DFT results

[r²SCAN] YBiO4(001) (P2/c, No. 13), 8.2 Å film: surface energy σ = 1.2 J m-2